[TASK] O vacancy with added 2 H near the interface of SiO2 on Si(001) (model 2), at a depth of 1.4 Å in amorphous SiO2 from interface 1 (remark: one site in one model; one charge is only metastable; the passivant doesn't stay bonded at the defect; the same calculation in HSE06 missed its lab check): thermodynamic transition level ε(+2/0) relative to the Si valence band maximum = -1.94 eV, thermodynamic transition level ε(+1/0) relative to the Si valence band maximum = -4.03 eV
[r2SCAN meta-GGA] V_O near the interfaces of a HfO2/SiO2 bilayer on Si(001), 0.1 Å into amorphous HfO2 from interface 3 (the second SiO2/HfO2 interface), site bonded to 2 Hf + 1 Si (remark: one site in one model; one charge is only metastable; a lower structure may be missing; the same calculation in HSE06 missed its lab check): thermodynamic transition level ε(+2/0) relative to the Si valence band maximum = -0.21 eV